Simulation summary

With r²SCAN, we obtain for a regular Al-O bond near the interface of Al2O3 on Ge(001) (0.9 Å into the amorphous Al2O3 from interface 1, the upper (001) face of Ge against Al2O3, total charge 0, reaction: Al-O + H2O → Al-OH + H-O) (remark: one path at one site in one model; an end point may not be fully relaxed; the end is hardly a minimum; not checked against measurements) a final-state energy on the reaction path, measured from the unreacted neutral site and isolated H$_{2}$O of 0.15 eV.